Formula; Symmetry; Functional; Result
SrTi2O5; #5; HSE; theoretical minimum direct band gap 4.18 eV
BaInAlTe4; #125; r²SCAN; formation enthalpy -1.03 eV/atom